Simulation summary

Task: estimate the r2SCAN meta-GGA result for Ni at the Σ9 symmetric tilt grain boundary with [1-10] tilt axis and (221) habit plane in fcc Rh (substituting on the most open Rh site, one solute atom per 0.87 nm²) (remark: this method missed its lab check).
Answer: solute segregation energy, referenced to a substitutional site in bulk Rh (negative values favour segregation) -0.06 eV